First-principles data

Q: What does DFT (r2SCAN) give for interstitial N at the Σ5 (310)[001] symmetric tilt grain boundary in θ-CuAl2 (solute concentration per unit boundary area: 1.1 nm⁻²) (remark: may include another fault beside the boundary)?
A: The shortest N–Al interatomic distance is 1.88 Å and the normal expansion relative to the clean grain boundary is 0.06 Å.